{"compound": "orthorhombic LaScO3 (001)", "space_group": "Pnma", "system": "5.6 Å thick film", "method": "SevenNet-l3i5 (machine-learned potential)", "specific surface energy [J m⁻²]": 1.04}
{"compound": "rock-salt NdO (001)", "system": "5.0 Å thick film", "method": "PBE", "specific surface energy [J m⁻²]": 0.72}
{"compound": "FeNi3B4 (010)", "space_group": "Amm2", "system": "7.1 Å thick film", "method": "r²SCAN", "remark": "doubtful: it includes the strain energy of another functional's geometry", "specific surface energy [J m⁻²]": 2.48}
{"compound": "half-Heusler TiFeSb (110)", "system": "4.2 Å thick film", "method": "PBEsol", "specific surface energy [J m⁻²]": 1.64}
{"compound": "FeCo2Ni2 (110)", "space_group": "I4/mmm", "system": "7.0 Å thick film", "method": "MEAM (force field)", "specific surface energy [J m⁻²]": 2.14}
{"compound": "W2Mo5 (100)", "space_group": "C2/m", "system": "4.7 Å thick film", "method": "EAM (force field)", "specific surface energy [J m⁻²]": 3.18}
{"compound": "Sc2GaN3", "space_group": "I4/mmm", "system": "(001) surface, 19.7 Å film", "method": "LDA", "remark": "doubtful: it includes the strain energy of another functional's geometry", "specific surface energy [J m⁻²]": 1.24}
{"compound": "C40 WSi2 (0001)", "system": "8.9 Å thick film", "method": "LDA", "remark": "doubtful: it includes the strain energy of another functional's geometry", "specific surface energy [J m⁻²]": 2.37}